Calculated properties

HSEsol gives C49 HfSi₂ [#63] (remark: without LO-TO splitting) a highest optical phonon frequency at Γ of 458 cm^-1.
DFT (PBEsol) predicts that Ga2Al2AsSb3 [P3m1] (-2% biaxial strain in the (11-20) plane) (remark: without LO-TO splitting) has a highest optical phonon frequency at Γ of 340 cm^-1.